Computed values

Calculations on Sr₃TeS₂ in C2/m with r2SCAN+rVV10 yield a shear modulus μ of 30 GPa and a Young's modulus of elasticity of 75 GPa.
Calculations on Pr2OBr2 in P-4m2 with rev-vdW-DF2 (remark: 4f levels left out) yield a calculated bandgap of 0.12 eV.
Calculations on a V_S⁰ center in HfSnS₃ in R-3 with HSE06+D3 yield a change in total cell magnetization due to one vacancy of 0.00 μB.
With r2SCAN, we obtain for NaSi₆N₄ in P1 a cell volume per atom of 13.4 Å^3/atom.
With r2SCAN, we obtain for Ti3Cu2O in P4132 a cell volume per atom of 12.6 Å^3/atom.
With r2SCAN, we obtain for NiPt2Sb3 in P63/mmc a shear modulus μ of 39 GPa and a Young's modulus of elasticity of 105 GPa.
Calculations on TiV2MoO10 in Pmn21 (element: O) with r2SCAN+U yield a surface oxygen vacancy formation energy of 2.90 eV.
Calculations on Li₉Ti₂₀N₃₀ in C2/m with r2SCAN yield a cell volume per atom of 9.4 Å^3/atom.